r²SCAN gives a Zn atom (bonded to 4 O; 2.88 Å from the defect) at interstitial H (charge -1; as H on metal; nearest metals In at 1.9 Å, In at 2.1 Å, In at 2.8 Å, In at 2.8 Å and Zn at 2.9 Å) in amorphous InGaZnO4 of low density (4.75 g/cm³) (remark: not checked against measurements; a learned potential made the glass; the structure isn't a minimum in HSE06; usually not the lowest form at this charge; without the cell's charged background, about 0.2 eV higher per unit of positive charge; with the core hole its sign may differ) an initial-state Zn 1s core-level binding energy shift relative to the Zn average in the defect-free film of -0.09 eV and a Zn 1s binding energy shift without final-state effects, relative to the same atom in the absence of the defect of -0.25 eV.